Calculated properties

Q: What does SOGGA give for Na2Hf2O5 in C2/m (+0.75% uniaxial strain along [100])?
A: The volume is 16.3 Å³/atom.

Task: estimate the GGA-PBEsol result for Li2NbBiO6 in R-3.
Answer: formation energy per atom -1.92 eV per atom

Task: estimate the rMS-RPBEl result for LiTaRuPb in F-43m.
Answer: average electron effective mass 0.48 mₑ

Q: What does B3LYP give for Mg2Si in Fm-3m (+1.5% biaxial strain in the (110) plane)?
A: The calculated E_gap is 1.14 eV.
In experiments on unstrained Mg2Si (antifluorite, Fm-3m), the band gap is 0.77 eV (0 K, indirect).

Q: What does HSE give for VAu4 in I4/mmm (-3% biaxial strain in the (001) plane) (remark: doubtful)?
A: The E_strain is 12.34 meV atom⁻¹.

Q: What does r²SCAN give for CuSnPTe in R3m (on the lattice of CuSnAsTe) (remark: without LO-TO splitting)?
A: The highest Γ-point phonon frequency is 307 1/cm.

Q: What does r²SCAN give for Hf2N2Se in P-3m1?
A: The lattice constant a is 3.602 Å, the c lattice constant is 6.614 Å, the ρ_calc is 10.37 g cm⁻³, the ⟨dNN⟩ is 2.277 Å and the shortest interatomic distance involving Hf is 2.122 Å.

Q: What does GGA-PBEsol give for AgAuAl2O4 in P-6m2 (at 5 GPa) (remark: without LO-TO splitting)?
A: The highest Γ-point phonon frequency is 798 1/cm.

Q: What does r²SCAN give for Sr2CaPbTe4 in P2/m?
A: The calculated minimum vertical band gap is 2.511 eV.

Q: What does LDA give for In2GaAsP2 in I-4m2?
A: The lowest zone-centre optic mode frequency (negative when imaginary) is 53.63 1/cm.

Q: What does evGW0@r²SCAN give for BaAu2SiTe3Se in P1 (+1.6% uniaxial strain along [100])?
A: The calculated minimum vertical band gap is 1.734 eV.

Q: What does GGA-PBEsol give for InGaBi2 in Pmm2?
A: The volume is 26.9 Å³/atom.

Q: What does PET-MAD-S 1.6+D3(BJ) (machine-learned potential) give for Ge3H12GaN in R3m?
A: The formation energy per atom is 0.12 eV per atom.

Task: estimate the r²SCAN result for TaNb3N4O4 in P1.
Answer: ρ_calc 7.494 g cm⁻³, ⟨dNN⟩ 2.012 Å, lattice constant a 4.979 Å, cell length b 5.039 Å, c lattice constant 5.194 Å and Ta–neighbour distance averaged over the 7 closest atoms 2.090 Å

Task: estimate the HSE result for BaIrNiCu in R3m.
Answer: near-Fermi-level density of states (DOS, window half-width ≈ 0.2 eV) 0.268 states/eV per atom and average Fermi velocity 5.554 10⁵ m/s

Q: What does rVV10 give for In2AlGaSSe3 in Cm?
A: The average electron effective mass is 0.10 mₑ.

Task: estimate the r²SCAN result for BeZnSe2 in Pna21 (at 6 GPa).
Answer: lattice constant a 6.418 Å, cell length b 7.469 Å, c lattice constant 6.143 Å, ρ_calc 5.240 g cm⁻³, ⟨dNN⟩ 2.235 Å and distance from beryllium to the closest atom in its first coordination shell 2.179 Å

Q: What does GGA-PBEsol give for K2NaLuF6 in I4/m?
A: The volume is 16.0 Å³/atom.

Q: What does DD-PBE0+SOC give for GeBi2Te4 in R-3m (-0.5% uniaxial strain along [0001]) (remark: doubtful: the gap is so narrow that the bands may be crossed or inverted)?
A: The calculated minimum vertical band gap is 0.062 eV.
Experimentally, unstrained GeBi2Te4 (R-3m) has a band gap of 0.18 eV.

Q: What does HSE give for Y3PtAl3Si2 in P-62m (remark: without LO-TO splitting)?
A: The highest Γ-point phonon frequency is 342 1/cm.

Task: estimate the HSE result for MgAgSe2O6 in C2/m (+2.4% uniaxial strain along [100]).
Answer: calculated E_gap 0.00 eV

Task: estimate the HSE result for Ni2ZnGe in P4/mmm.
Answer: volume 11.9 Å³/atom

Task: estimate the HSE result for YNi3Si2 in Cmmm (remark: doubtful: it includes the strain energy of another functional's geometry).
Answer: formation energy per atom -0.72 eV per atom

Task: estimate the AFQMC result for Be3P2 in P63/mmc.
Answer: E_coh per atom 3.691 eV per atom